At the DFT (r2SCAN) level, a Ga atom (bonded to 5 O; to 4 O without the defect; 2.28 Å from the defect) at an O vacancy (charge +2; the missing O was bonded to 1 In and 2 Ga; nearest metals Ga at 1.8 Å, Ga at 2.3 Å, In at 2.5 Å, In at 3.1 Å and In at 3.4 Å) in amorphous oxide of In and Ga in the atomic ratio 1:1 (remark: not checked against measurements; a learned potential made the glass; without the cell's charged background, about 0.2 eV higher per unit of positive charge; with the core hole its sign may differ) shows an initial-state Ga 1s binding energy relative to the average for gallium in the defect-free film of 0.26 eV and a defect-induced initial-state shift in the Ga 1s binding energy of the same atom of 0.09 eV.

According to hybrid DFT (HSE06), Ni on B's site in BN (F-43m) (charge +1, spin 1, about Cs symmetry, nucleus: B with 4 N at 1.55 to 1.56 Å, 2.63 Å from the atom with the most spin, mean of 3 alike) (remark: in a test radical the isotropic part was over 25% off the all-electron value) has an isotropic component of the boron-11 hyperfine interaction of 3.63 MHz and a b(¹¹B) (A∥ = a + 2b) of 0.97 MHz.

At the RPBE//r2SCAN+rVV10 level, the etch step F2(g) → F (on a further Ge and a further Ge) + F (on the site's own Ge), with the surface's Ge-Ge and Ge-F parted, and Ge-F formed (the first reaction of F2 near the Ge-Ge back bond of (*Ge)(*Si)GeF2; once the site has reacted with 1 F2) on (2×1)-reconstructed Si0.5Ge0.5(100) surface with each dimer atom terminated by one fluorine atom (at a site with one Ge that starts bonded to F at 1.72, F at 1.78, Si at 2.40 and Ge at 2.43 Å, 1.22 nm² cell) (remark: not checked against measurements; one random arrangement of the alloy) shows a reactant adsorption energy (negative if bound) of 0.20 eV and an energy of the product state with respect to the non-interacting reactants of -4.46 eV.

At the DFT (r2SCAN) level, a Ga atom (neighbours O at 1.83, 1.88 and 1.90 Å; H at 1.56 Å; nearest metal Zn at 3.03 Å; 1.56 Å from the defect) at interstitial H (charge -1; as H on metal; nearest metals Ga at 1.6 Å, Zn at 2.1 Å, Ga at 2.9 Å, Zn at 3.0 Å and Zn at 3.3 Å) in amorphous oxide of Ga and Zn in the atomic ratio 1:1 (remark: not checked against measurements; a learned potential made the glass; usually not the lowest form at this charge; without the cell's charged background, about 0.2 eV higher per unit of positive charge; with the core hole its sign may differ) shows an initial-state Ga 1s binding energy relative to the average for gallium in the defect-free film of -0.16 eV and a defect-induced initial-state shift in the Ga 1s binding energy of the same atom of -0.26 eV.

According to RPBE ΔSCF on r2SCAN+rVV10 geometries, a surface Mo atom (bonded to 10 Mo, and to Si of the adsorbate; 0.1 Å above the adsorbate-free surface's top heavy atom) beside reacted SiI4 (split into Si (on Mo) and 4 × I (on Mo)) on bare Mo(110) (coverage 0.89 per nm²) (remark: its lab check passed, but had no case like this; other products may be lower) has a Mo 3d5/2 binding energy (referenced to the Fermi level, calibrated to one measured line) of 227.77 eV and a ΔBE(Mo 3d5/2) vs. the substrate peak of -0.12 eV.

According to LAK with a full core hole on r2SCAN geometries, an O atom (neighbours In at 2.15 Å (which has 5 O), In at 2.17 Å (6 O), In at 2.20 Å (6 O), In at 2.24 Å (6 O)) in a-InGaZnO (In:Ga:Zn = 10:1:1) (defect-free, quenched sample 7, 1 eV broadening, energy scale calibrated to ZnO's measured peak) (remark: such values missed their lab check; a learned potential made the glass) has a rising-edge energy at 0.25 Mb in the O K-edge absorption spectrum of 531.47 eV, a center of mass of the O K-edge XAS spectrum between 528 and 548 eV of 538.31 eV, a photon energy of the 1st of 3 absorption maxima at the oxygen K edge of 533.3 eV, an energy of the 2nd of 3 peaks in the O K-edge XANES of 535.8 eV and an E_peak (O K-edge absorption, peak 3 of 3) of 538.2 eV.

According to optB86b-vdW, a single PtS2 sheet on a polar monolayer Ga2Te3 substrate of the α-In2Se3 structure type (2×2 on √3×√3 cells, rotated by 30°, the polar layer strained to fit, as the polar layer's dipole switches from away from PtS2 to toward it) (remark: not checked against measurements; rough, as the gap is nearly or fully closed; sensitive to the choice of valence shells) has an energy change per unit area of 0.93 meV Å⁻².

At the PBEsol on r2SCAN geometries level, the recoil ejection of I from the surface of Si(100)(2×1) with H–Si–Si–H dimers after replacement of H by I to a coverage of 1.7 × 10¹⁴ atoms/cm² (kick along the outward normal to the I atom, which has 1 I-Si bond to the surface and is outermost, 1.18 nm² cell at 0 K) (remark: the same calculation in r2SCAN missed its lab check on differences between elements' cohesive energies) shows a vertical dissociation energy for removing a neutral iodine atom at fixed geometry of 3.30 eV.

According to LAK on r2SCAN geometries, a Zn atom (with a share of the trapped electrons; neighbours O at 1.96, 1.96 and 2.13 Å; nearest metal In at 2.61 Å; 4.0 Å from the defect) at interstitial H (charge -1; as a hydroxyl; nearest metals Zn at 2.3 Å, Zn at 2.3 Å, Zn at 2.5 Å, Zn at 2.5 Å and In at 2.6 Å) in amorphous oxide of In and Zn in the atomic ratio 1:5 (remark: such values missed their lab check; a learned potential made the glass; it may ionize in a larger cell; metals trap two of the electrons, and in HSE06 such forms are almost never as stable as charge +1) has a ⁶⁷Zn quadrupole coupling constant (C_Q) of 18.3 MHz and an electric field gradient asymmetry parameter of 0.62.

According to DD-r2SCAN, Mn on In's site in bixbyite In2O3 (Ia-3) (on the In site with 6 O neighbours at a mean 2.18 Å, net spin 3 μB at charge +1 and 4 μB at charge 0, in a metastable form at charge 0) (remark: such values missed their lab check) has a ΔE_rel at q = +1, initial geometry q = 0 of 1.25 eV, a mean number of phonons emitted (Huang–Rhys factor) on relaxing in charge state +1 from the charge 0 geometry of 28, an effective phonon energy ħΩ in charge state +1, along the +1/0 configuration coordinate of 42 meV, a ΔE_rel at q = 0, initial geometry q = +1 of 1.39 eV, a mean number of phonons emitted (Huang–Rhys factor) on relaxing in charge state 0 from the charge +1 geometry of 37 and an effective phonon energy ħΩ in charge state 0, along the +1/0 configuration coordinate of 35 meV.

According to transition-state theory on r2SCAN+rVV10, the reaction Si-C + HBr → Si-Br + H-C of one molecule with one Si-C bond in a-SiOCN (11 at.% H, Si40O40N18C10H14 supercell) (at one 2.03 Å bond picked for a low transition state, with the attacked Si bonded to 1 O, 1 N and 2 C, and the leaving C to 4 Si at angles of 99°, 115° and 116° to the bond) (remark: not checked against measurements; the glass is a bond-switching model; the highest of 2 saddles; no tunnelling or back reaction) has a log10 of the frequency factor in s⁻¹ at 900 °C, zero-point term included of 12.6.

According to hybrid DFT (HSE06), substitutional P on a threefold-coordinated Ge site with three Ge neighbors near the HfO2/Ge(001) interface (0.6 Å into the Ge from interface 2, the lower (001) face of Ge against HfO2) (remark: one site in one model; includes a wider rearrangement of the stack; not checked against measurements) has a passivation reaction energy (negative if exothermic) exchanging atoms with black P and Ge (Fermi level at mid-gap of Ge) of -0.64 eV.

At the r2SCAN+rVV10//rev-vdW-DF2 level, HF adsorbed on the silicon-terminated (112) face of tetragonal WSi2 already covered with 16.9 fluorine atoms per square nanometer (1.24 nm² cell) (remark: the same calculation in rev-vdW-DF2 missed its lab check on clean surfaces; the surface itself rearranges; the layer has a lower arrangement that the search missed; may include a further rebuilding of the surface) shows an adsorption energy (negative values indicate binding) of -0.28 eV and an adsorption energy relative to that on the clean surface (positive = destabilized) of 0.03 eV.

At the PW6B95-D3(BJ)//ωB97X-D3(BJ) level, the reactant-side complex (gas-phase protolysis, InCl3 + H2O2 → In(OOH)Cl2 + HCl) (singlet) (remark: not checked against measurements) shows a ΔH_298 with respect to the isolated reactants of -65.8 kJ/mol.

At the DFT (r2SCAN) level, an In atom (neighbours O at 2.09, 2.15, 2.18, 2.20, 2.23 and 2.30 Å; nearest metal Ga at 3.01 Å; 2.77 Å from the defect) at interstitial H (charge +1; as a hydroxyl; nearest metals Ga at 2.5 Å, Ga at 2.5 Å, In at 2.8 Å, In at 2.8 Å and Ga at 3.2 Å) in InGaZnO4 in the amorphous state (remark: such values missed their lab check, which had only other elements; a learned potential made the glass; includes a lasting rearrangement of the glass; the sign means little, as η is near 1) shows an indium-115 quadrupolar coupling C_Q of -112 MHz and an electric field gradient asymmetry parameter of 0.97.

At the LAK on r2SCAN geometries level, an In atom (bonded to 6 O; to 5 O without the defect; 3.41 Å from the defect) at an O vacancy holding one H (charge -1; as H on metal; the missing O was bonded to 1 In and 2 Ga; nearest metals Ga at 1.8 Å, In at 2.4 Å, Ga at 2.8 Å, In at 3.4 Å and Ga at 3.5 Å) in amorphous In-Ga-Zn oxide (In:Ga:Zn = 3:2:1) (remark: such values missed their lab check, which had only other elements; a learned potential made the glass; it may ionize in a larger cell; metals trap two of the electrons, and in HSE06 such forms are almost never as stable as charge +1) shows an indium-115 quadrupolar coupling C_Q of -237 MHz.

According to r2SCAN-D4/SMD//B3LYP-D4, HF-mediated Ti–O bond scission in the TiO2 model cluster Ti(OH)2F-OTi(OH)3 in water (3 further explicit waters, etchant at 1 mol/L, a path on which the metal first binds the new group) (remark: this method missed its lab check; the change with temperature is unreliable; the metal has fewer neighbors than in many solids, so may react far more easily than its film; the metal may hold too few waters; ωB97M-V's barriers on metals are below measured ones; forms with a further bridge, which can be much lower, were left out) has a log10 of the Eyring rate constant per bond (s⁻¹) at 80 °C and 1 M etchant of 4.2.

According to optB86b-vdW on r2SCAN geometries, Zn on Si's site in Mo3Si (Pm-3n) (remark: not checked against measurements) has a Zn impurity formation energy, referenced to bulk Zn and bulk Si of 1.07 eV.

At the DFT (r2SCAN) level, C on Si's site next to a vacancy of N in β-Si3N4 (P63/m) (on the N site with 3 Si neighbours at a mean 1.74 Å, net spin 1 μB at charge -2 and 0 μB at charge -3, in a metastable form at charge -3) (remark: the same atoms are lower as another defect; such values missed their lab check) shows a ΔE_rel at q = -2, initial geometry q = -3 of 0.86 eV, a mean number of phonons emitted (Huang–Rhys factor) on relaxing in charge state -2 from the charge -3 geometry of 15, an effective phonon energy ħΩ in charge state -2, along the -2/-3 configuration coordinate of 48 meV, a ΔE_rel at q = -3, initial geometry q = -2 of 0.64 eV, a mean number of phonons emitted (Huang–Rhys factor) on relaxing in charge state -3 from the charge -2 geometry of 12 and an effective phonon energy ħΩ in charge state -3, along the -2/-3 configuration coordinate of 42 meV.

According to B2GP-PLYP-D3(BJ)//ωB97X-D3(BJ), the gas-phase dissociative electron attachment e⁻ + Ru(acac)2(cod) → Ru(acac)(cod)⁻ + acac (acac: acetylacetonato, cod: 1,5-cyclooctadiene) (remark: not checked against measurements) has a 0 K thermochemical threshold energy of 1.67 eV.

According to r2SCAN+rVV10, one NH3 molecule in fluorosilicate glass (SiOF) with 7% F (modelled as Si36F8O68) (at one cell's bottleneck, in a ring of 10 Si and 10 O atoms, centred 2.28 Å from the nearest atom of the undisturbed glass, closest contact H to O 2.07 Å) (remark: not checked against measurements; the glass is a bond-switching model) has an overall permeation barrier along the optimal minimum-energy path (MEP) through the glass, referenced to the isolated gas species of 0.09 eV, a migration barrier from the lowest-energy site to the highest saddle point on the most favorable path through the glass of 0.72 eV and a zero-point energy correction to the permeation barrier of 0.09 eV.

According to DFT (r2SCAN), interfacial P replacing Ni in the CSL-matched NiAl(110)/AlN(000-1) interface with N-terminated wurtzite AlN (one solute atom per 0.93 nm², matched at 8:11 surface cells, rotated by 12.4°, AlN strained by 3.7% and -2.7%) (remark: not checked against measurements; an idealized interface, with no sites tried inside the AlN; the conductor would break within itself first) has a bulk-to-free-surface segregation energy of a substitutional solute, bulk NiAl to NiAl fracture surface (negative ⇒ segregation favoured) of -3.11 eV.

At the RPBE on r2SCAN geometries level, K on Ta's site in amorphous Ta50C25N25 (mean over sites) (remark: not checked against measurements; a learned potential made the glass; some hops end in hardly any well; only 1 site gave a value; sites were chosen for an easy hop of the host's atom) shows an E_m (hop into adjacent Ta vacancy) of 0.38 eV.

At the r2SCAN+rVV10 level, the reaction C3H8(g) → CH(CH3)2* + H* (dissociative adsorption; CH(CH3)2 goes to the Al atom and H to the N atom) at two top atoms that face each other across a trough (bare Al and bare N) on clean (10-10)-oriented AlN surface (1.23 nm² cell) shows a TS bond length of the new C-Al bond of 2.14 Å, a TS bond length of the new H-N bond of 1.37 Å, a TS bond length of the scissile C-H bond of 1.44 Å and a TS imaginary frequency (lower bound) of 1339 cm-1.

At the DFT (r2SCAN) level, interstitial Si in Ga7AlAs8 (F-43m) (an ordered alloy) shows a Bader charge on Si for defect charge state q = +2 of 0.33 e and a Bader charge on Si for defect charge state q = 0 of 0.29 e.

At the PBEsol ΔSCF on HSE06 geometries level, an O atom (bonded to 2 Al at 1.70 to 1.76 Å with an angle of 145°; 4.4 Å from the defect's centre; 5.5 Å into the amorphous Al2O3 from the other interface) at an O vacancy (charge 0; 4.2 Å into the amorphous Al2O3 from the interface) in a stack of amorphous Al2O3 with an amorphous HfO2 overlayer (remark: atoms' shifts narrowly missed their lab check; one small model of the interface) shows a core-hole screening contribution to the O 1s shift with respect to the same atom in the absence of the defect of 0.00 eV.

At the RPBE level, a single tungsten adatom on Cu(111) whose surface layer is a quarter Mg (remark: not checked against measurements; functionals disagree on its spin; the added element's arrangement is assumed) shows a hopping barrier along the easiest diffusion direction of 0.774 eV and an energy barrier for the exchange mechanism with a surface atom of 0.516 eV.

According to r2SCAN+rVV10, the removal of one surface atom as Ni(g) on initially bare NiSi(010), in the setting Pnma, whose b is the shortest axis, after adsorbing 10.6 N per nm² (1.13 nm² cell) (remark: not checked against measurements; a rebuilt layer, which a real surface needn't reach; an upper bound; the starting surface has a lower form) has a ΔE_removal at the most favorable site found, with any ligands drawn from the surface of 5.28 eV.

According to r2SCAN+rVV10, a shorted capacitor of polar (Pca21) Hf0.5Zr0.5O2 (001) between N-ended TiN(111) electrodes (8 cation planes thick, ordered alloy, rock-salt TiN strained to fit the film, abrupt single-domain model, polarization counted from cubic fluorite, with 1/2 O removed for each outermost cation at its top interface, polarized toward the top interface, at the interface that the polarization points toward) (remark: not checked against measurements; an electrode reconstructed; the film reconstructed here) has an areal number density of film Hf to electrode N contacts of 10.1 per nm², a d_min(Hf_film–N_electrode) of 2.20 Å, a mean contact distance between the film's hafnium and the electrode's nitrogen atoms of 2.32 Å, an areal number density of film Zr to electrode N contacts of 11.4 per nm², a d_min(Zr_film–N_electrode) of 2.20 Å and a mean contact distance between the film's zirconium and the electrode's nitrogen atoms of 2.42 Å.

According to rev-vdW-DF2, the band of the O-H stretch of weakly hydrogen-bonded OH bonded to two Al (mixed with the O-H stretch of hydrogen-bonded OH bonded to two Al; one mode per cell) at the reacting site after the step O-H* + SiH2Cl2 → O-SiH2Cl* + HCl on hydroxylated alpha-Al2O3 (0001) carrying 15.3 × 10¹⁴ bridging OH/cm² (1.4 nm² cell) (remark: not checked against measurements; the product may have lower forms) has an IR intensity per cell with the field normal to the surface of 80 km/mol.

According to ωB97M-V//r2SCAN+rVV10, the ligand transfer F* + TiBr4 → Br* + TiFBr3, which hands Br to a top Zr atom (originally bonded to 6 F) on β-ZrF4 (100) facet (1.54 nm² cell) (remark: r2SCAN+rVV10 missed its lab check on barriers; a higher saddle may lie on the way; a more strongly bound state lies off this path; the saddle may be that of another motion) has a max_(i<j) (E_j − E_i) along the reaction path, including desorption of 0.94 eV.

According to r2SCAN+rVV10//rev-vdW-DF2, the reaction Rh(C2H4)2(acac)* → Rh(C2H4)(acac)* + C2H4* on Rh(211) precovered with 7.9 O per nm² (1.78 nm² cell, acac: acetylacetonate) (remark: the same calculation in rev-vdW-DF2 missed its lab check on clean surfaces' barriers; the surface itself rearranges; DFT didn't follow the whole path; the slab's lower magnetic state isn't used) has an activation energy from the adsorbed reactant of 0.94 eV.